{"formula": "hcp elemental magnesium", "case": "+3% (0001) biaxial strain", "xc": "r2SCAN", "a-axis length [Å]": 3.266, "maximum first-shell Mg–neighbour separation r_max [Å]": 3.266, "experiment": "unstrained Mg (hcp, P63/mmc): a = 3.209, c = 5.211 Å"}
{"formula": "Bi2Ge3O9", "sg": "P63/m", "case": "+1% biaxial strain in the (0001) plane", "xc": "HSE06", "calculated bandgap energy [eV]": 4.52}